Ti6InBi [No. 200], neutral missing Bi atom, 32-site supercell by PBEsol => density of states within about 0.4 eV of the Fermi level 1.544 states/eV per atom
Hf10Zn4AlGa [No. 65] by OFR2 => density of states within about 0.4 eV of the Fermi level 0.813 states/eV per atom
SrMgPdSi2 [No. 119], Co substituting for Pd, site fraction 1/5 by r²SCAN => density of states within about 0.4 eV of the Fermi level 0.357 states/eV per atom, spin polarisation near the Fermi level -12.47 %, net spin moment of the cell 1.62 μB, largest spin moment on one atom 1.627 μB
Zr2VS4Te2 [No. 8], neutral interstitial Li, 27-site supercell by r2SCAN+D3(BJ) => density of states within about 0.4 eV of the Fermi level 0.316 states/eV per atom, spin polarisation near the Fermi level 61.10 %, net spin moment of the cell 5.003 μB, largest spin moment on one atom 1.649 μB
Ge2Si3C3 [Amm2], neutral Ge interstitial, 32-atom cell by SOGGA => density of states within about 0.4 eV of the Fermi level 0.174 states/eV per atom
ScRuNiSi2 [No. 119], neutral Si antisite on the Ni site, 25-site supercell by LDA => density of states within about 0.4 eV of the Fermi level 0.526 states/eV per atom
CrCuAl2 [No. 123], Mn substituting for Cr, site fraction 1/8 by r2SCAN+rVV10 => density of states within about 0.4 eV of the Fermi level 0.447 states/eV per atom, spin polarisation near the Fermi level 11.28 %, largest spin moment on one atom 3.145 μB
WCrMn4 [F-43m], Re substituting for W, 1 in 4 by TM => density of states within about 0.4 eV of the Fermi level 1.283 states/eV per atom
rock-salt indium(III) arsenide by PBEsol+D3 => density of states within about 0.4 eV of the Fermi level 0.565 states/eV per atom
TaNb2C3 [P4/nmm] by HISS+SOC => density of states within about 0.4 eV of the Fermi level 0.253 states/eV per atom
Fe2NiAl3 [No. 123] by AM05 => density of states within about 0.4 eV of the Fermi level 0.811 states/eV per atom, spin polarisation near the Fermi level -36.81 %, largest spin moment on one atom 0.481 μB
MnPdNiAu [No. 119] by vdW-DF2 => density of states within about 0.4 eV of the Fermi level 0.874 states/eV per atom, largest spin moment on one atom 3.830 μB
Zr2Pd4ZnAl [No. 164], In substituting for Pd (next to 4 Pd, 3 Zn and 4 Zr), site fraction 1/16 by mBEEF => density of states within about 0.4 eV of the Fermi level 0.530 states/eV per atom
CaRhIn4 [No. 51], Pb substituting for In (next to 2 Ca, 8 In and 2 Rh), site fraction 1/16 by HSE06 => density of states within about 0.4 eV of the Fermi level 0.202 states/eV per atom
ZrTi3V6Ir2 [R3m] by r2SCAN+SOC => density of states within about 0.4 eV of the Fermi level 0.695 states/eV per atom, energy of mixing from Zr2V3Ir and Ti2V3Ir in the R-3m structure 7.103 meV/atom
Ba3Fe2ZnO9 [No. 164] by PBEsol+U+SOC => density of states within about 0.4 eV of the Fermi level 0.552 states/eV per atom, largest spin moment on one atom 3.616 μB, largest orbital moment on one atom, in size 0.020 μB
alpha-chromium metal by HISS => density of states within about 0.4 eV of the Fermi level 0.361 states/eV per atom
Mg2FeGa3 [No. 194], neutral Mg antisite on the Fe site, 36-site supercell by PBEsol => density of states within about 0.4 eV of the Fermi level 0.505 states/eV per atom, spin polarisation near the Fermi level -24.26 %, net spin moment of the cell 5.182 μB, largest spin moment on one atom 1.263 μB
Au2Zn2In [No. 139] by r²SCAN => density of states within about 0.4 eV of the Fermi level 0.310 states/eV per atom
Pt5Al [No. 189], neutral interstitial H, 36-site supercell by PBEsol => density of states within about 0.4 eV of the Fermi level 0.885 states/eV per atom
In6Al2N5P3 [P1] by HSE06 => density of states within about 0.4 eV of the Fermi level 0.022 states/eV per atom
Ti6NO2 [No. 162], neutral interstitial B, 27-site supercell by HSE06 => density of states within about 0.4 eV of the Fermi level 0.351 states/eV per atom
L12 titanium trialuminide [No. 221], Hg substituting for Al, site fraction 1/24 by TM => density of states within about 0.4 eV of the Fermi level 0.537 states/eV per atom
Pd2Te3 [R-3] by HSE06 => density of states within about 0.4 eV of the Fermi level 0.409 states/eV per atom
YRh5SnP2 [No. 123], neutral missing P atom, 36-site supercell by PBEsol => density of states within about 0.4 eV of the Fermi level 0.540 states/eV per atom
MnAgAl2 [P4/mmm], Fe substituting for Mn, 1 in 8 by PBEsol (remark: doubtful: it relaxed to a cell whose proportions differ from the given one's by over 8%) => density of states within about 0.4 eV of the Fermi level 0.522 states/eV per atom, spin polarisation near the Fermi level -42.00 %, net spin moment of the cell 10.61 μB, largest spin moment on one atom 1.980 μB
La3Y5S8 [No. 166], neutral missing S atom (next to 3 La and 3 Y), 32-site supercell by r²SCAN => density of states within about 0.4 eV of the Fermi level 0.486 states/eV per atom
TiTa2AlC2 [No. 194], Si substituting for Al, site fraction 1/8 by PBEsol => density of states within about 0.4 eV of the Fermi level 0.281 states/eV per atom
V5B2Ge [No. 140], neutral interstitial O, 32-site supercell by r2SCAN+rVV10 => density of states within about 0.4 eV of the Fermi level 0.420 states/eV per atom
Sc6Ir5Pt [No. 65] by HSE06 => density of states within about 0.4 eV of the Fermi level 0.237 states/eV per atom
La2Pd4As3P [P-4m2], neutral As-on-Pd antisite (site 2 of 3), 40-atom cell by OFR2 => density of states within about 0.4 eV of the Fermi level 0.369 states/eV per atom
Cs2NaVCl6 [No. 225] by r²SCAN => density of states within about 0.4 eV of the Fermi level 0.413 states/eV per atom, spin polarisation near the Fermi level 100 %, largest spin moment on one atom 1.872 μB